DFT results

crystal	case	theory	remark	XPS chemical shift ΔE$_b$ of the In 3d level relative to its mean in the defect-free film [eV]
a-InGaZnO$_4$ at a low density of 5.24 g/cm³	In atom (with a share of the trapped electrons; neighbours O at 2.06, 2.21, 2.23, 2.31 and 2.33 Å; nearest metal In at 2.74 Å; 2.71 Å from the defect) at interstitial H (charge -1; as a hydroxyl; nearest metals Zn at 2.6 Å, In at 2.7 Å, In at 2.7 Å, Ga at 3.0 Å and Ga at 3.3 Å)	LAK ΔSCF on r2SCAN geometries	not checked against measurements; a learned potential made the glass; metals trap two of the electrons, and in HSE06 such forms are almost never as stable as charge +1; includes a lasting rearrangement of the glass; without the cell's charged background, about 0.2 eV higher per unit of positive charge	-0.45